{"compound": "clean Ru(0001) compared with amorphous SiO₂ with an OH density of 4.1 nm⁻²", "system": "initial uptake of tricarbonyl(1,3-cyclohexadiene)ruthenium after the inhibitor butylphosphonic acid (100 Pa; a full layer wherever it stays), p_precursor = 10 Pa", "method": "transition-state theory on r2SCAN+rVV10 (no better than guessing on published processes)", "remark": "this method missed its lab check on sticking probabilities; first steps on ideal surfaces, not a film's selectivity; one patch of a glass that a learned potential made; the slab has a lower form; this approach missed its lab check on selectivity; uptake on Ru(0001) is rough; uptake on SiO2 is rough", "log10 of the uptake rate on Ru(0001) over that on SiO2 (150 °C)": -59.5, "log10 of the uptake rate on Ru(0001) over that on SiO2 (250 °C)": -48.9}